Simulation summary

Crystal & Case & Method & Remark & Result \\
\hline
the reaction AlH(CH3)Cl* → AlHCl* + CH3* on Al-terminated Ni2Al3(10-11) & - & r²SCAN+rVV10//rev-vdW-DF2 & this method puts whole depositions too far uphill & reaction energy (each species adsorbed separately) 0.07 eV \\
bare Ge(100)-p(2×2), buckled-dimer reconstruction & reaction MoO2Cl2 → MoO2Cl* + Cl* (dissociative adsorption), surface cell area 1.28 nm² & rev-vdW-DF2//r²SCAN+rVV10 & not checked against measurements; its electronic state is in doubt & reaction energy (from the separated reactants to the product) -1.56 eV \\